Calculated properties

Ag3Al2B2NaS8 [C2] by PBEsol (remark: doubtful: the cell and its end members may not have kept one structure) => energy of mixing from Ag2AlBS4 and Na2AlBS4 in the I-4 structure 22.99 meV/atom
TaRu6Al5 [C2/m], Ni substituting for Ru (next to 7 Al, 6 Ru and 1 Ta), 1 in 18 by LDA => density of states within about 0.4 eV of the Fermi level 0.595 states/eV per atom